Q: What does r2SCAN+rVV10 give for BCl3 adsorbed on α-cristobalite SiO2(101) with 4.9 OCH3 per nm² (coverage 0.61 per nm², intact) (remark: distant slab atoms move, so it may depend on the cell's size; at best metastable, as a reacted form is lower in r2SCAN+rVV10)?
A: The closest bonding distance of adsorbate B to surface O is 1.57 Å and the largest adsorption-induced change in B-Cl bond length is 0.097 Å.